Simulation summary

| compound | symmetry | system | theory | remark | result | experiment |
|---|---|---|---|---|---|---|
| 3R-copper indium oxide | - | [11-20], [1-100] shear strain component = +2.4% | DFT (PBEsol) | - | total energy per atom referenced to zero strain 1.229 meV atom⁻¹; τ_shear 1.204 GPa | - |
| Mg3Zn2CdCl6 | C2/m | - | DFT-LDA | doubtful: the cells may differ in a second way, such as a distortion that only some of them made, so their differences needn't come from the stated change | theoretical bandgap 0.66 eV | - |
| SbTlF₆ | R-3 | - | SevenNet-l3i5 (machine-learned potential) | - | compression modulus 4 GPa | - |
| NiSbO2 | C2221 | +3% uniaxial strain along [100] | MACE-MPA-0 (machine-learned potential) | doubtful: it relaxed to a cell whose proportions differ from the given one's by over 8% | minimum optical phonon frequency ω_min at the Γ point (imaginary modes negative) -131.5 cm-1 | - |
| 2H-tungsten disulphide | P6₃/mmc | [11-20], [0001] shear strain component = +2.25% | LDA (VWN) | - | theoretical bandgap 1.02 eV | unstrained WS2 (2H, P63/mmc): band gap = 1.35 eV (single crystal, 300 K, indirect, optical absorption) |
| tin ditelluride | P6₃/mmc | - | HSE12 | - | theoretical bandgap 0.00 eV | - |
| ZnCd₂Se₂Te | I-4m2 | - | r2SCAN+rVV10 | - | theoretical bandgap 0.95 eV | - |
| NiRuBaGe₂ | I-4m2 | - | DFT (r2SCAN) | - | formation energy -0.52 eV per atom | - |
| zinc(II) selenide | P3m1 | ε_biax = +3% in the (0001) plane, all other strains zero | DFT (r2SCAN) | - | low-frequency dielectric constant 10.3 | unstrained ZnSe (phase not stated): static permittivity = 9.1 (single crystal, low frequency, cubic) |
| HfTlS₂Cl | P2₁/m | +3% [010] uniaxial strain | DFT (PBEsol) | without LO-TO splitting | ω_max(Γ) 323 cm-1 | - |
| TaTi₃N | Pm-3m | - | PBEsol+DMFT | - | largest long-lived d-shell local moment in the paramagnetic state 0.071 μB; largest instantaneous d-shell magnetic moment 1.563 μB; mass enhancement m*/m 1.127 | - |
| ordered Tl₂Sb₀.₅P₀.₅Bi | I-4 | - | hybrid DFT (HSE06) | - | volume per atom 36.1 Å³/atom | - |